When a neutral C vacancy (site 1 of 3) in hafnium tantalum carbide (Hf4TaC5) (R-3m) (pure-element reservoirs, 30-atom supercell) is calculated with PET-MAD-S 1.6 (machine-learned potential), the formation energy is 1.52 eV.
When neutral antisite Pt on the Ni sublattice in Mg-Pt-Ni compound MgPt2Ni (P4/mmm) (pure-element reservoirs, 32-atom supercell) is calculated with r²SCAN, the formation energy is -0.20 eV.
When a neutral Mo vacancy in Ti-Ta-W-Mo compound TiTaWMo (F-43m) (pure-element reservoirs, 32-atom supercell) is calculated with r2SCAN-L (remark: doubtful: it includes the strain energy of another functional's geometry), the formation energy is 2.64 eV.
When neutral antisite Zn on the Fe sublattice in Fe-Zn-Al compound Fe2ZnAl (P4/mmm) (pure-element reservoirs, 32-atom supercell) is calculated with PET-OMat-S (machine-learned potential), the formation energy is 0.35 eV.
We ran r²SCAN on a neutral W vacancy in V3WAl2C2 (P3m1) (32-atom cell, from the pure elements) and found that its formation energy is 1.82 eV.
We ran LDA on neutral antisite Al on the Ga sublattice (site 1 of 4) in indium gallium aluminum arsenide (In2Ga4AlAs7) (R3m) (pure-element reservoirs, 56-atom supercell) (remark: doubtful: it includes the strain energy of another functional's geometry) and found that its formation energy is -0.33 eV.
We ran vdW-DF-C09 on a neutral Ir-on-Cu antisite in MgIrCuAl (F-43m) (32-atom cell, from the pure elements) (remark: doubtful: it includes the strain energy of another functional's geometry) and found that its formation energy is -1.01 eV.
We ran r2SCAN+rVV10 on a neutral Sc vacancy (7-fold site) in cesium scandium copper telluride (CsSc3Cu2Te6) (C2/m) (pure-element reservoirs, 36-atom supercell) (remark: doubtful: it includes the strain energy of another functional's geometry) and found that its formation energy is 4.80 eV.